{"formula": "a-SiO2 (4.1 OH/nm²)", "case": "etch step (*O)3SiF + CF2(g) → (*O)2SiF-CF2-*O (CF2 inserting into the Si-O back bond), at a site with one Si that starts bonded to F at 1.56, O at 1.61, O at 1.62 and O at 1.63 Å, whose 1.61 Å bond breaks, 1.45 nm² cell", "xc": "RPBE//r2SCAN+rVV10", "remark": "r2SCAN+rVV10 missed its lab check on barriers; one patch of a glass that a learned potential made; one site of one small amorphous model; the surface is metastable, as it has a lower form", "activation barrier (from the adsorbed state) [eV]": 0.70, "transition-state energy (relative to the separated reactants) [eV]": 0.71, "reverse barrier [eV]": 0.88}